With DFT-r2SCAN, we obtain for Li2BeGeS4 in No. 82 a 16 component of the elastic stiffness tensor in Voigt notation of -0.9 GPa.
Calculations on CaLaY2Te4 in P2/m with r2SCAN+rVV10 yield a 11 component of the elastic stiffness tensor in Voigt notation of 97.1 GPa, a 12 component of the elastic stiffness tensor in Voigt notation of 30.6 GPa, a 13 component of the elastic stiffness tensor in Voigt notation of 48.6 GPa, a 22 component of the elastic stiffness tensor in Voigt notation of 98.0 GPa, a 23 component of the elastic stiffness tensor in Voigt notation of 49.8 GPa and a 33 component of the elastic stiffness tensor in Voigt notation of 79.5 GPa.